formula	symmetry	method	p-type doping limit above the VBM [eV]
monoclinic Si₃SbAs₃	C2/m	the study of doping limits (r2SCAN+rVV10, against HSE06's band edges)	-0.44